Simulation summary

[DFT-r2SCAN] MgTa2S6 in C2/m: atomic volume = 25.9 Å³ per atom
[MACE-MPA-0 (machine-learned potential)] Sr4Ir4AlSnSi2 in I4mm: atomic volume = 24.6 Å³ per atom
[PET-OMat-S (machine-learned potential)] Ta2VMo3 in P4/mmm: atomic volume = 16.1 Å³ per atom
[DFT-r2SCAN] ZrNbCu2Si4 in P4mm: atomic volume = 14.7 Å³ per atom